DFT results

formula & space group & case & theory & remark & result \\
\hline
RuAl (ruthenium monoaluminide) & Pm-3m, no. 221 & Cu_Ru-C_i pair, CsCl prototype, 108-site supercell, pair distance 4.70 Å, 1 common host neighbour, C coordinated by 2 Al and 4 Ru & r²SCAN & not checked against measurements & binding energy (positive if they attract) -0.074 eV \\
Mo (molybdenum) & Im-3m, no. 229 & F_Mo–F_Mo pair (both F atoms off-center), 108-atom supercell, F–F distance 2.32 Å, site separation 2.73 Å, no common host neighbours, both F coordinated by 4 Mo & PBEsol on rescaled r2SCAN geometries & the same calculation in r2SCAN missed its lab check on indium's pairs in Cu and Ag; may include binding to the vacancy beside F; the interaction reaches far, so further shells and periodic images may matter & binding energy (positive if they attract) 2.010 eV \\
CuAl2 & I4/mcm & C-F pair (interstitial C and interstitial F), θ phase structure, 96-site supercell, 3.10 Å apart, sharing no host neighbours, C beside 4 Al, F beside 2 Al & r²SCAN & not checked against measurements; the interaction reaches far, so further shells and periodic images may matter & binding energy (positive if they attract) 0.280 eV \\
h-BN monolayer, free-standing, with a 21.8° tilt grain boundary of 5- and 7-membered rings with like-atom N-N bonds, and one Zr atom & - & - & HSE06+rVV10 on r2SCAN+rVV10 geometries & the same calculation in r2SCAN+rVV10 missed its lab check & binding energy (at its deepest site, against the free atom, positive if bound) 3.97 eV; energy relative to an adatom on the pristine sheet (at its deepest site) -2.86 eV \\
Cu (copper) & Fm-3m, no. 225 & substitutional Ta-Ta pair on Cu sites, separated by 3.57 Å, their lattice sites by 3.57 Å, 4 host atoms adjacent to both, 108-site supercell & PBEsol on rescaled r2SCAN geometries & the same calculation in r2SCAN missed its lab check on indium's pairs in Cu and Ag; the interaction reaches far, so further shells and periodic images may matter & binding energy (positive if they attract) 0.092 eV \\
NiSi (nickel monosilicide) & Pnma, no. 62 & C_Ni–C_Ni pair (both C atoms off-center), MnP type structure, 96-site supercell, 3.61 Å apart, on lattice sites 2.69 Å apart, sharing no host neighbours, each C beside 4 Si and 1 Ni & RPBE on rescaled r2SCAN geometries & not checked against measurements; may include binding to the vacancy beside C; the interaction reaches far, so further shells and periodic images may matter & binding energy (positive if they attract) -0.022 eV \\
single Br atom on free-standing 1L h-BN with a four-atom vacancy of one B plus its three first neighbours & - & - & r2SCAN+rVV10 & barely checked against measurements & binding energy (at its deepest site, against the free atom, positive if bound) 1.77 eV; energy relative to ½ Br2 (at its deepest site) -0.62 eV; energy relative to an adatom on the pristine sheet (at its deepest site) -1.25 eV \\
one Si atom on free-standing pristine monolayer 1H-WS2 & - & - & RPBE-D3(0) on r2SCAN+rVV10 geometries & barely checked against measurements; a lower state that displaces an atom of the sheet isn't counted & binding energy (at its deepest site, against the free atom, positive if bound) 1.41 eV \\
Y single atom on a free-standing 1H-MoTe2 monolayer with a single O-for-Te substitution in the top Te layer & - & - & r2SCAN+rVV10 & this method missed its lab check; at its deepest site the atom has taken the place of one Mo, which it pushed off & binding energy (at its deepest site, against the free atom, positive if bound) 4.61 eV; energy relative to bulk Y (at its deepest site) -0.27 eV; energy relative to an adatom on the pristine sheet (at its deepest site) -2.59 eV \\
one Cd atom on a substrate-free 1T-HfSe2 single layer with an isolated Se vacancy in the upper atomic plane of Se & - & - & rev-vdW-DF2 on r2SCAN+rVV10 geometries & the same calculation in r2SCAN+rVV10 missed its lab check & binding energy (at its deepest site, against the free atom, positive if bound) 1.05 eV; energy relative to the free atom (at the transition state for passing through) 1.87 eV; energy relative to an adatom on the pristine sheet (at its deepest site) -0.87 eV; energy relative to an adatom on the pristine sheet (at the transition state for passing through) 2.05 eV \\
Ru (elemental ruthenium) & P63/mmc, no. 194 & N_i–S_Ru defect pair, 96-site cell, 3.66 Å separation, no common host neighbours, N with 6 Ru neighbours & PBEsol on rescaled r2SCAN geometries & not checked against measurements; the interaction reaches far, so further shells and periodic images may matter & binding energy (positive if they attract) 0.245 eV \\
h-BN monolayer, free-standing, with a 21.8° tilt grain boundary of 5- and 7-membered rings with like-atom N-N bonds, and one Cs atom & - & - & RPBE on r2SCAN+rVV10 geometries & the same calculation in r2SCAN+rVV10 missed its lab check & binding energy (at its deepest site, against the free atom, positive if bound) 0.19 eV; energy relative to the free atom (at the transition state for passing through) 8.83 eV; energy relative to an adatom on the pristine sheet (at its deepest site) -0.29 eV; energy relative to an adatom on the pristine sheet (at the transition state for passing through) 8.73 eV \\